{"compound": "Zr-substituted anatase TiO₂ (I41/amd) ([Zr] = 9.1×10²⁰ cm⁻³, 3.12% of Ti sites)", "system": "periodic doping, neutral charge state, lattice vectors held at pristine r2SCAN values, -42m symmetry at the dopant", "method": "DFT-r2SCAN", "remark": "not checked against measurements", "mean nearest-neighbor distance of Zr [Å]": 2.055, "shortest nearest-neighbor distance of Zr [Å]": 2.026, "longest nearest-neighbor distance of Zr [Å]": 2.112, "displacement of Zr from the lattice site [Å]": 0.00, "mean nearest-neighbor distance of the replaced atom in the undoped host [Å]": 1.951}